Computed values

According to r2SCAN+rVV10//rev-vdW-DF2, (CH₃)₃CNH₂* on Br-precovered Mo(110), 5.3 Br nm⁻² (A = 1.12 nm²) (remark: the same calculation in rev-vdW-DF2 missed its lab check on clean surfaces; the layer rearranges into a higher form than its reference, and a lower one may exist) has an adsorption energy, with more negative values meaning stronger binding of -1.10 eV and a change in E_ads with respect to the pristine surface (positive = less strongly bound) of 0.39 eV. At the r2SCAN+rVV10//rev-vdW-DF2 level, 1,3-CHD on Ru(0001) with 4.9 preadsorbed C₂H₅ per nm² (1.02 nm² cell, chd: 1,3-cyclohexadiene) (remark: the same calculation in rev-vdW-DF2 missed its lab check on clean surfaces; the layer has a lower arrangement that the search missed; the search may have missed a lower arrangement of the layer) shows an adsorption energy, with more negative values meaning stronger binding of -1.07 eV and a change in E_ads with respect to the pristine surface (positive = less strongly bound) of 1.82 eV.